[rMS-RPBEl] monoclinic Cs₃Tl₂GaO₆ (C2/m): mixing enthalpy with respect to R3̄m CsTlO₂ and R3̄m CsGaO₂ = 6.347 meV atom⁻¹